Calculated properties

LiBaGaP2 in C2/m, (001) surface, 8.3 Å film / PBEsol / surface energy γ 0.5 J m⁻²
Ga5Al7 in C2/m, (100) surface, 13.1 Å film / r²SCAN / WF 4.3 eV
AlGa3N2As2 in #156, tellurium atom occupying an arsenic lattice site (next to 4 Ga), doped with 12.5% tellurium / LDA / density of electronic states g(E) within roughly 0.4 eV on either side of the Fermi level 0.145 states/eV per atom
SnBaO3(11-20) slab in #148, 11.4-Å-thick slab / HSE06 / avg. NN distance r_NN 2.138 Å / distance between the top and bottom atomic planes of the slab 10.67 Å / smallest interatomic separation 1.948 Å